Computed values

r2SCAN with HSE06 band edges gives europium at the calcium position in Al2 B2 Ca1 O7 (R-3c) (in the growth that favours it most) a formation energy with Fermi level at valence band top (charge +1) of -2.59 eV and a formation energy with Fermi level at valence band top (charge 0) of 0.22 eV.